According to GGA-PBEsol, hexagonal Nb₂Mn₃Al (space group No. 194) has a magnetic moment of 0.30 Bohr magnetons per atom.
At the r2SCAN+rVV10 level, tetragonal FeCo₄Ni₄ (001) (space group No. 139) (6.9 Å film) shows a magnetic moment of 1.50 Bohr magnetons per atom.